Simulation summary

1. tetragonal SrTiO3(001) in a reconstructed, hydroxylated SrO-terminated form with OH shared between two Sr and lattice OH, after adsorption of 0.8 HCl nm⁻², surface area of 1.21 nm² per cell: r2SCAN+rVV10 (remark: a rebuilt layer, which a real surface needn't reach; from a provisional projection) mean Cl-Sr ICOHP (added Cl bonded to 2 Sr) -0.90 eV, mean Cl-Sr bond order ICOBI (added Cl bonded to 2 Sr) 0.13